Computed values

| compound | space group | system | method | remark | result |
|---|---|---|---|---|---|
| Zn substitutional at the Mo site of freestanding single-layer 2H-MoSe$_{2}$ | - | - | HSE06 | - | favoured charge state q for E$_{F}$ in the middle of the gap -1 e; upper end of the range of stable charges 1 e; lowest stable charge state -1 e |
| self-adsorbed atomic Rh on Rh(111) | - | 1.01 nm² cell | RPBE//rev-vdW-DF2 | not checked against measurements; lies above a mixture of thinner and denser layers in rev-vdW-DF2 | ΔE$_{f}$ per adsorbate at 4.0 nm^-2 vs. Rh(s), mean 0.82 eV; ΔE$_{f}$ per adsorbate at 6.0 nm^-2 vs. Rh(s), mean 0.64 eV; ΔE$_{f}$ per adsorbate at 7.9 nm^-2 vs. Rh(s), mean 0.45 eV; ΔE$_{f}$ per adsorbate at 9.9 nm^-2 vs. Rh(s), mean 0.37 eV; ΔE$_{f}$ per adsorbate at 11.9 nm^-2 vs. Rh(s), mean 0.23 eV; ΔE$_{f}$ per adsorbate at 13.9 nm^-2 vs. Rh(s), mean 0.13 eV |
| gas-phase dissociation Ru(chd)(CO)2⁺ → Ru(CO)2⁺ + chd | - | chd: 1,3-cyclohexadiene | ωB97M-V//ωB97X-D3(BJ) | not checked against measurements | ΔE of dissociation at 0 K 3.21 eV |
| *CH$_{3}$CHCH → *CH$_{3}$CCH + *H over Mo(111) | - | - | RPBE//rev-vdW-DF2 | not checked against measurements | surface reaction energy ΔE, each adsorbate in its own cell -0.37 eV |
| La_Hf substitutional defect in the TaC(001)/m-HfO$_{2}$(001)/TaC(001) heterostructure | - | 8.4 Å from the electrode's outer plane at interface 1, in the monoclinic HfO2, at a site bonded to 7 O, 7.5×10¹³ per cm² | LAK | one site in one model; not checked against measurements | energy to form the defect with electrons exchanged at the electrode Fermi level and atoms with dhcp lanthanum and hcp hafnium 0.26 eV |
| H-terminated Si$_{0.5}$Ge$_{0.5}$(100)-(2×1) surface with one H per dimer atom | - | etch step (*Ge)2(*SiH)GeF + HF(g) + H2O(g) → (*Ge)2GeF2 + *SiH2 + H2O(g) (HF breaking the Ge-Si dimer bond, with H2O as the proton's relay), 1.22 nm² cell | rev-vdW-DF2//r²SCAN+rVV10 | not checked against measurements; one random arrangement of the alloy | E$_{coads}$ of both molecules before reaction (negative if bound) -0.91 eV; energy of reaction between the separated reactants and the separated products -0.69 eV; ΔE$_{rxn}$ (separated reactants → adsorbed products, before desorption) -0.96 eV; E$_{des}$(product) 0.27 eV |
| MoCl$_{2}$* → MoCl* + Cl* on the Mo/Si-terminated (110) surface of tetragonal MoSi$_{2}$ | - | - | RPBE//rev-vdW-DF2 | this method puts whole depositions too far uphill | surface reaction energy ΔE, each adsorbate in its own cell 0.34 eV |
| the gas-phase dissociative electron attachment e⁻ + CF3CH2CHF2 → CF3CH2⁻ + CHF2 | - | parent molecule: 1,1,1,3,3-pentafluoropropane | ωB97M-V//ωB97X-D3(BJ) | not checked against measurements | 0 K thermochemical limit for the reaction 2.59 eV |
| (0001) plane of graphite | - | one impact of a neutral 56 eV Ar atom, incident along the normal, aimed at a point 0.1 Å from the middle of the widest gap between the top atoms, on a line that passes 1.32 Å from C at the top and 1.36 Å from C at the top, slab at 0 K | r²SCAN molecular dynamics | not checked against measurements; one trajectory, not a mean | final polar angle of the scattered Ar atom relative to the surface normal 25 degrees; scattering angle of reflected Ar relative to the incident direction 155 degrees |
| a-Si$_{3}$N$_{4}$ surface bearing 4.3 NH$_{2}$ groups and 4.3 NH groups per nm² | - | reaction Ru(chd)(CO)3 → Ru(chd)(CO)2* + CO (Ru(chd)(CO)3 = tricarbonyl(1,3-cyclohexadiene)ruthenium) at a full inhibitor layer of acetylacetone (enol) (bound by Hacac + NH2* → C5H7O2* + NH3; 3.4 per nm²), less one molecule per cell,, 1.16 nm² cell | optB88-vdW//r²SCAN+rVV10 | not checked against measurements; its edge-sharing tetrahedra may be unusually reactive; one patch of a glass that a learned potential made; the slab has a lower form | ΔE$_{rxn}$ (separated reactants → adsorbed products) 1.32 eV; E(separated products) − E(separated reactants) 1.22 eV |
| hafnium nitride HfN | Fm-3m | V_Hf–O complex, O next to 3 Hf and 4 N | r2SCAN | rough, from a coarse k-mesh | defect relaxation volume 6.4 Å^3 |
| hydroxylated bixbyite In$_{2}$O$_{3}$(111), with 3.4 bridging OH per nm², after replacing 0.6 OH per nm² by F | - | reaction OH(surface) + 1/2 F2(g) → F(surface) + 1/2 O2(g) + 1/2 H2(g), 1.78 nm² cell | RPBE//r²SCAN+rVV10 | not checked against measurements | mean energy of reaction for building up this coverage from zero -0.83 eV |
| amorphous Ga-Zn oxide (Ga:Zn = 1:1) | - | Ga atom (neighbours O at 1.82, 1.83, 1.88 and 1.91 Å; nearest metal Zn at 3.03 Å; 4.11 Å from the defect) at an O vacancy holding one H (charge 0; as H on metal; the missing O was bonded to 1 Ga and 3 Zn; nearest metals Zn at 2.0 Å, Zn at 2.0 Å, Ga at 2.0 Å, Zn at 2.1 Å and Zn at 3.6 Å) | LAK on r²SCAN geometries | a learned potential made the glass; this form is never the stable one in HSE06 | integrated s spin density within the atom's PAW sphere 0.004 electrons; atomic p spin population (PAW sphere) 0.005 electrons; n$_{d}$↑ − n$_{d}$↓ in the atom's PAW sphere 0.002 electrons |
| diamond cubic Si | Fd-3m | B–Si defect pair (B$_\text{Si}$–Si$_\text{i}$), in its lowest form at each charge | HSE06 | - | variation in defect formation energy with Fermi level at the top of the valence band, charge state -1, isotropic volume change of -1.5% 8 meV; variation in defect formation energy with Fermi level at the top of the valence band, charge state -1, isotropic volume change of +1.5% -11 meV; formation energy relative to the unstrained crystal at -2% biaxial strain in the (001) plane, most stable orientation, defect charge -1, Fermi energy at the valence band edge -165 meV; formation energy relative to the unstrained crystal at +2% biaxial strain in the (001) plane, most stable orientation, defect charge -1, Fermi energy at the valence band edge -270 meV; ΔE$_{form}$ (-1% strain, uniaxial stress ∥ [110], q = -1, E$_{F}$ at VBM, most stable orientation) -153 meV; ΔE$_{form}$ (+1% strain, uniaxial stress ∥ [110], q = -1, E$_{F}$ at VBM, most stable orientation) -153 meV |
| a-InGaZnO (In:Ga:Zn = 3:1:1) | - | O atom (bonded to 3 In and 1 Zn at 2.00 to 2.29 Å), defect-free, quenched sample 2 | LAK on r²SCAN geometries | such values missed their lab check; a learned potential made the glass | ¹⁷O C_Q -1.94 MHz |
| reaction of Si(NH$_{2}$)$_{3}$–NHSi(CH$_{3}$)$_{3}$ (model compound for SiCN) with HF and the H$_{3}$O⁺ ion that cleaves the Si–N linkage in water | - | 3 further explicit waters, etchant at 1 mol/L, its parts already together, associative path | PBE0-D3(BJ)/SMD//B3LYP-D4 | this method missed its lab check; probably overstates the barrier, as another protonated group would leave first; ωB97M-V's Si-N barriers are far below those from measured etch rates | ΔG‡ at 25 °C (maximum rise in G from the reactants or any prior minimum) 58.4 kJ/mol; log10 of the per-bond transition state theory rate in s⁻¹ at 25 °C with 1 M preformed etchant complex 2.6 |
| aqueous [CrF3(OH)2(H2O)]²⁻ | - | octahedral, quartet | B3LYP-D4/C-PCM with 12 explicit outer waters | - | average bond distance r(Cr–F) 1.952 Å; Cr–O(H) bond length (avg.) 1.953 Å; mean Cr–O(water) bond distance 2.099 Å; n$_{HB}$ donated to outer-shell waters 4; number of HOH···solute hydrogen bonds from the outer waters 10 |
| amorphous Ga$_{2}$O$_{3}$ (a-Ga$_{2}$O$_{3}$) | - | Ga atom (bonded to 5 O; to 4 O without the defect; 3.79 Å from the defect) at interstitial H (charge -1; as a hydroxyl; nearest metals Ga at 2.4 Å, Ga at 2.6 Å, Ga at 2.7 Å, Ga at 2.8 Å and Ga at 2.9 Å) | HSE06 on r²SCAN geometries | such values missed their lab check; a learned potential made the glass; metals trap two of the electrons, and in HSE06 such forms are almost never as stable as charge +1; includes a lasting rearrangement of the glass | quadrupole interaction constant C_Q of the ⁷¹Ga nucleus -15.0 MHz |
| La/Al co-doped CaTiO$_{3}$ perovskite (1 La replacing Ca and 1 Al replacing Ti per 8 f.u.) | - | one quasi-random cell, stress-free, space group P1, pseudocubic axes a ≤ b ≤ c | PBEsol | not checked against measurements; includes local shifts around the defects | mean Ti polar displacement along the a axis 0.002 Å; mean polar off-centring of titanium along the b axis 0.009 Å; mean Ti polar displacement ⟨u$_{c}$⟩ 0.021 Å |
| amorphous InZnO_x (In/Zn = 1/5) | - | O atom (bonded to 4 Zn; 3.63 Å from the defect) at interstitial H (charge -1; as H on metal; nearest metals Zn at 1.6 Å, Zn at 1.7 Å, Zn at 2.4 Å, Zn at 2.6 Å and Zn at 3.1 Å) | r2SCAN | such values missed their lab check; a learned potential made the glass; usually not the lowest form at this charge | ¹⁷O C_Q 1.45 MHz; EFG asymmetry parameter η 0.86 |
| bare Ru(0001) | - | reaction [C2H3O2]* + Ru(C6H6)(chd) → [C2H3O2]Ru(C6H6)* + chd (Ru(C6H6)(chd) = (benzene)(1,3-cyclohexadiene)ruthenium) at a full inhibitor layer of acetic acid (bound by AcOH → C2H3O2* + ½ H2; 7.6 per nm²), less one molecule per cell,, 1.57 nm² cell, gas at 10 Pa | transition-state theory on r²SCAN+rVV10 | not checked against measurements; from a constrained structure, not a true saddle; with estimated vibrations | log10 of the attempt frequency for reaction from the adsorbed state in s⁻¹ at 250 °C 12.9; lg(k/s⁻¹) for the reaction starting from the adsorbed state, 250 °C -12.3 |
| tungsten germanide WGe$_{2}$ | Pnma | r2SCAN structure, axes b < a < c | PBEsol + Boltzmann transport with a constant mean free path | not checked against measurements | transverse orbital magnetoresistance Δρ/ρ at Bλ = 100 T nm (averaged over three axes) 3.0 %; transverse orbital magnetoresistance Δρ/ρ at Bλ = 1000 T nm (averaged over three axes) 81 %; orbital LMR at B × MFP = 100 T nm (mean of three axes) 1.1 %; orbital LMR at B × MFP = 1000 T nm (mean of three axes) 15 % |
| a-InGaZnO (In:Ga:Zn = 1:3:2) | - | Zn atom (bonded to 4 O; 3.17 Å from the defect) at an O vacancy holding one H (charge -1; as H on metal; the missing O was bonded to 2 In, 1 Ga and 1 Zn; nearest metals In at 2.0 Å, In at 2.2 Å, Ga at 2.2 Å, Zn at 2.3 Å and Ga at 3.5 Å) | LAK on r²SCAN geometries | such values missed their lab check; a learned potential made the glass; metals trap two of the electrons, and in HSE06 such forms are almost never as stable as charge +1 | ⁶⁷Zn C_Q 24.0 MHz |
| cyclo[CCCH$_{2}$CH$_{2}$CCHCH$_{2}$CH]* → cyclo[CCCH$_{2}$CH$_{2}$CCCH$_{2}$CH]* + H* on Ir(111) | - | - | optB88-vdW//rev-vdW-DF2 | not checked against measurements | surface reaction energy ΔE, each adsorbate in its own cell -0.02 eV |
| CH$_{3}$-terminated amorphous SiO$_{2}$ (4.1 Si-CH$_{3}$ nm⁻²) | - | C atom (in a molecule with no bond to the surface; bonded to 2 C and Si) of intact adsorbed SiPh(OMe)3, coverage 0.69 per nm² | r²SCAN on r²SCAN+rVV10 geometries | one small patch, and a learned potential made the glass | Bader charge on C in the ground state -0.66 e; Bader charge on C in the core-hole state, including the charge of the hole -1.50 e; Bader electrons gained by the adsorbate upon core-hole creation (overestimates the charge transfer) 0.06 |
| m-phase ZrO$_{2}$ (P21/c) with a tellurium content of 3.12% of all cations | - | stress-free, one quasi-random Zr31TeO64 cell | PBEsol | - | average low-frequency dielectric constant at constant strain 21.3; smallest principal component of the clamped static dielectric tensor 17.7; intermediate principal static dielectric constant at constant strain 22.5; maximum principal value of the clamped static dielectric tensor (constant strain) 23.8 |
| 180° domain wall on (100) in ferroelectric orthorhombic Pca2_1 ZrO$_{2}$ with La substituted for Zr at the wall | - | with the tetragonal pattern kept and the polar layers in register, charge -1, defect at (0, 0, 0) of the non-polar parent's cell, one defect per 51 Å² of wall, wall moving with oxygen staying in its cation tetrahedron | PBEsol on r²SCAN+rVV10 geometries | not checked against measurements; depends on the cell's width | clean-wall barrier for an equal wall area 0.198 eV |
| HCOOH/α-Al$_{2}$O$_{3}$(0001) (clean surface) | - | coverage 0.73 per nm², reacted: split into CHO2 (on Al) and H (on O), 1 O-H bond opened | RPBE-D3//r²SCAN+rVV10 | other products may be lower | reactive adsorption energy relative to the gas-phase molecule (negative = exothermic) -2.13 eV |
| a-InGaZnO (In:Ga:Zn = 5:1:6) | - | O atom (neighbours Zn at 1.98 Å (which has 4 O), In at 2.10 Å (6 O), In at 2.15 Å (6 O), In at 2.28 Å (6 O)), defect-free, quenched sample 3, 1 eV broadening, energy scale calibrated to ZnO's measured peak | r²SCAN with a full core hole | such values missed their lab check; a learned potential made the glass | leading-edge position of the O K-edge XAS at σ$_{abs}$ = 0.25 Mb 531.56 eV; intensity-weighted mean energy of the O K-edge absorption (528–548 eV) 538.41 eV; E$_{peak}$ (O K-edge XAS, peak 1 of 4) 533.3 eV; energy of the 2nd of 4 peaks in the O K-edge XANES 537.1 eV; O K-edge absorption peak energy (3rd of 4 peaks) 540.3 eV; photon energy of the 4th of 4 absorption maxima at the oxygen K edge 544.7 eV |
| hexagonal SiC (4H, P6₃mc) containing 7.6×10²⁰ N atoms/cm³ in place of 1.56% of the C atoms | - | periodic array of neutral dopants, site beside 4 Si (quasi-cubic), at the undoped r2SCAN lattice, site symmetry 3m, no spin-orbit coupling | r2SCAN | not checked against measurements; another form is close in energy, and other methods may prefer it | height of the Fermi level above the conduction band bottom in the undoped crystal with the same free-electron density and a uniform neutralising background 0.290 eV |
| AlH3(NMe3) adsorbed on bare Cu(111) | - | coverage 1.14 per nm², intact | r²SCAN+rVV10 | at best metastable, as a reacted form is lower in r2SCAN+rVV10 | closest bonding distance of adsorbate Al to surface Cu 2.46 Å; closest bonding distance of adsorbate H to surface Cu 1.60 Å; largest Δd(Al-H) on adsorption 0.177 Å; largest Δd(Al-N) on adsorption 0.025 Å |
| gas-phase proton-transfer reaction SiH$_{2}$I$_{2}$ + N$_{2}$H$_{4}$ → SiHI$_{2}$NHNH$_{2}$ + H$_{2}$ | - | - | ωB97X-D3(BJ) | - | newly formed Si–N bond distance in product 1 1.69 Å; MBO(Si–N) for the new bond in the first product 1.35; q$_{Hirshfeld}$(Si) in product 1 0.29 e; newly formed H–H bond length in the second product 0.76 Å; Mayer bond order between the two newly bonded H atoms of the second product 1.00 |